Calculated properties

Q: What does r²SCAN+U+rVV10 give for VRe2O9 in #36?
A: The bulk modulus is 37 GPa.